Calculated properties

1. Ta3Mo8N18 in Amm2: DFT-r2SCAN ρ_calc 8.35 g/cm³, energy above the convex hull of competing phases 63 meV atom⁻¹, atomization energy per atom 6.02 eV atom⁻¹, electronic density of states at the Fermi level N(EF) 0.24 per eV per atom
2. Os3As2S4 in P21/c: DFT-r2SCAN cell volume per atom 15.9 Å3/atom
3. Ni4Ir2Pt4Cu18Ga4C in P2/m, no spin: r2SCAN+rVV10 ρ_calc 11.76 g/cm³, atomization energy per atom 4.76 eV atom⁻¹, electronic density of states at the Fermi level N(EF) 0.29 per eV per atom
4. Mn4GeS8 in F222: DFT-r2SCAN ρ_calc 3.47 g/cm³, energy above the convex hull of competing phases 67 meV atom⁻¹, atomization energy per atom 3.84 eV atom⁻¹
5. silicon(IV) selenide in Pna21: DFT-HSE06 theoretical band gap 3.19 eV [lab value: SiSe2 (phase not stated): band gap 2.4 eV]
6. BeSiAs2 in P-4m2: DFT-HSE06 theoretical minimum direct band gap 1.59 eV
7. Na2ZnSiSe4 in I-42m: r2SCAN+rVV10 shear modulus G 17 GPa, Young's modulus of elasticity 44 GPa
8. Pd2SbTe3 in Cm, (111)-oriented surface, sites: 1: RPA, on RPBE's structures adsorption energy ΔE_ads of O at the random-phase approximation (RPA) level 1.53 eV
9. stibnite antimony(III) sulfide in Pnma: DFT-HSE06 theoretical band gap 1.82 eV [lab value: band gap 1.72 eV (orthorhombic, 298 K, direct)]
10. RbDyTe2 in R-3m: DFT-HSE06 (remark: 4f levels left out) theoretical minimum direct band gap 2.98 eV, theoretical E_gap with SO coupling 1.72 eV
11. K2HfO3 in Cmcm: DFT-r2SCAN ρ_calc 4.76 g/cm³, atomization energy per atom 5.48 eV atom⁻¹
12. Ba2SrFe2TiO8 in P4/mmm, (101) surface: r2SCAN+U surface energy 1.06 J/m2